Calculated properties

[optPBE-vdW] InAlBP3 (Pmn21, no. 31): mean electron effective mass = 0.38 electron masses
[r²SCAN] Lu2In2GaN5 (R-3m, no. 166): mean electron effective mass = 0.16 electron masses
[PBEsol] Au2GaBS4 (I-4, no. 82): mean electron effective mass = 0.12 electron masses
[MVS] MgZn3Hg2S5Se (Cm): mean electron effective mass = 0.20 electron masses
[LDA] GaAl4P3As2 (R3m): mean electron effective mass = 0.33 electron masses
[PBEsol] Mg3ZnS2Te2 (Pmm2, no. 25): mean electron effective mass = 0.19 electron masses
[r²SCAN] Cu2CdGeS2Se2 (Fmm2, no. 42): mean electron effective mass = 0.10 electron masses
[vdW-DF-cx] SrZrSi2O7 (Cmcm, no. 63) (remark: doubtful): mean electron effective mass = 1.81 electron masses